A sheet of Bi3Sb3Se8S was studied in LAK (remark: doubtful: it includes the strain energy of another functional's geometry), where its mixing enthalpy ΔH_mix with respect to BiSbS3 and BiSbSe3 in the same 2D structure equals -2.353 meV per atom. A 2D slab of Bi3Sb3Se5S4 was studied in PBEsol+D3(BJ) (remark: doubtful: it includes the strain energy of another functional's geometry), where its mixing enthalpy ΔH_mix with respect to BiSbS3 and BiSbSe3 in the same 2D structure equals 0.32 meV per atom.